DFT results

We ran PBE+D3(BJ) on Ge3SiO8 (space group #10) and found that its calculated energy gap is 1.81 eV.
When ZrTiO4 (space group #51) (+1.5% uniaxial strain along [010], other dimensions held) is calculated with PBEsol, the directional harmonic mean hole mass ⟨1/m_h*⟩⁻¹ is 1.742 m₀, the strain-induced change in total energy is 2.608 meV/atom and the uniaxial tensile stress (negative in compression) is 4.729 GPa.
When Sb2GaP2As (space group #44) is calculated with PBE, the formation enthalpy is 0.18 eV atom⁻¹.
When GaSc4Al2N7 (space group #107) is calculated with PET-MAD-S 1.6+D3(BJ) (machine-learned potential), the volume is 10.1 Å³ per atom.
We ran r2SCAN on AlIn2GaO6 (space group #146) and found that its volume is 10.9 Å³ per atom.
When MgZnO2 (space group R-3m) (+2% biaxial strain in the (0001) plane) is calculated with revPBE+D3(BJ), the strain-induced change in total energy is 7.500 meV/atom and the avg. in-plane stress (+ = tension) is 6.559 GPa.
When Hf2Si2SeS (space group #99) (+1.5% uniaxial strain along [001]) is calculated with MACE-MPA-0 (machine-learned potential), the strain-induced change in total energy is 1.470 meV/atom and the uniaxial tensile stress (negative in compression) is 1.683 GPa.
We ran r2SCAN on CdZrCSe (space group #156) (+2% uniaxial strain along [0001]) and found that its calculated energy gap is 1.06 eV.